First-principles data

| formula | symmetry | theory | result |
|---|---|---|---|
| MnTl3O6 | R-3, no. 148 | r²SCAN | DOS at the Fermi level (SOC included) 0.18 per eV per atom |
| Cr3Hf2Si | R-3m, no. 166 | r²SCAN | DOS at the Fermi level (SOC included) 0.82 per eV per atom; cohesive energy including spin-orbit coupling 4.72 eV atom⁻¹ |
| Sn4CuIr3Ca2 | P-4m2, no. 115 | r²SCAN | DOS at the Fermi level (SOC included) 0.54 per eV per atom |
| Y2MgPt3Ge4 | P-4m2 | r²SCAN | DOS at the Fermi level (SOC included) 0.30 per eV per atom |
| SnSc5Se4 | I4/m, no. 87 | r²SCAN | DOS at the Fermi level (SOC included) 0.48 per eV per atom |
| Ta4GaAlB2 | P-6m2 | r²SCAN | DOS at the Fermi level (SOC included) 0.22 per eV per atom |
| AgPtPd6 | Fm-3m, no. 225 | r²SCAN | DOS at the Fermi level (SOC included) 1.43 per eV per atom |
| ZnIrGe2 | Cmcm, no. 63 | r²SCAN | DOS at the Fermi level (SOC included) 0.31 per eV per atom |
| Cu4IrSc5 | P4/mmm, no. 123 | r²SCAN | DOS at the Fermi level (SOC included) 0.59 per eV per atom; cohesive energy including spin-orbit coupling 4.64 eV atom⁻¹ |
| ZnIrAc | P63/mmc, no. 194 | r²SCAN | DOS at the Fermi level (SOC included) 0.54 per eV per atom |
| Hf4N5 | I4/m, no. 87 | r²SCAN | DOS at the Fermi level (SOC included) 0.16 per eV per atom; cohesive energy including spin-orbit coupling 7.19 eV atom⁻¹ |
| CuPt3La2P4 | P-4m2, no. 115 | r²SCAN | DOS at the Fermi level (SOC included) 0.25 per eV per atom; cohesive energy including spin-orbit coupling 5.14 eV atom⁻¹ |